formula, symmetry, method, result
Ce-Zn compound CeZn3, Pnma, r²SCAN, nearest neighbours (Zn–Zn) 2.49 Å; nearest neighbours (Ce–Zn) 3.06 Å
barium strontium oxide BaSr2O3, P-3m1, r²SCAN, mean Bader charge (Ba) 1.46 e; mean Bader charge (Sr) 1.54 e; mean Bader charge (O) -1.51 e
potassium lanthanum uranium telluride K3LaU2Te6, C2/m, r²SCAN+rVV10, mean Bader charge (K) 0.79 e; mean Bader charge (La) 1.74 e; mean Bader charge (U) 1.73 e; mean Bader charge (Te) -1.26 e
Fe-Rh-In compound Fe3Rh4In, P4/mmm, r²SCAN, "electrons per atom (filled shells, Fe 3d) 6.4; band centre from the Fermi level (filled shells, Fe 3d) -4.05 eV; electrons per atom (filled shells, Rh 4d) 8.4; band centre from the Fermi level (filled shells, Rh 4d) -3.15 eV; electrons per atom (filled shells, In 5s) 1.2; band centre from the Fermi level (filled shells, In 5s) -7.05 eV"
Ba-Rh-Zn-In compound BaRhZnIn, R3m, r²SCAN, interband ε2 (0.5 eV) 40; interband ε2 (0.75 eV) 67; interband ε2 (1 eV) 37; interband ε2 (1.25 eV) 28; interband ε2 (1.5 eV) 21; interband ε2 (2 eV) 13
rubidium chromium tin fluoride Rb2CrSnF6, C2/m, r²SCAN+U shifted to the HSE06 gap, refractive index at 589 nm (at 27° from c) 1.65; refractive index at 589 nm (at 27° from b) 1.65; refractive index at 589 nm (perpendicular to the bc plane) 1.71
barium hafnium nitride BaHf4N6, Cmcm, r²SCAN, energy of formation -1.75 eV per atom
Cs2Ce3Br8, P-1, r²SCAN+U, "electrons per atom (filled shells, Cs 5p) 6.0; band centre from the valence band top (filled shells, Cs 5p) -10.40 eV; electrons per atom (filled shells, Ce 5d) 1.8; electrons per atom (filled shells, Ce 4f) 1.3; band centre from the valence band top (filled shells, Ce 4f) -1.32 eV; electrons per atom (filled shells, Br 4p) 5.5"
silver indium fluoride Ag5InF8, C2/m, r²SCAN, hole mass (along b) 4.2 m_e; hole mass (at 4° from c) 22 m_e
potassium silver zinc chloride KAgZnCl4, P21/m, r²SCAN+rVV10, field gradient Vzz (K) -1.10 ×10²¹ V/m²; field gradient's asymmetry (K) 0.12; quadrupole coupling size (K) 1.61 MHz; highest NQR line (K) 0.805 MHz; field gradient Vzz (Ag) -5.54 ×10²¹ V/m²; field gradient's asymmetry (Ag) 0.30
BaAg2O3, Pmmn, r²SCAN, states at the Fermi level per eV per atom of its element (Ag 4d) 0.28; states at the Fermi level per eV per atom of its element (Ba 5d) 0.026; states at the Fermi level per eV per atom of its element (O 2p) 0.27
Zr-Al compound Zr3Al, Pm-3m, r²SCAN, mean Bader charge (Zr) 0.42 e; mean Bader charge (Al) -1.26 e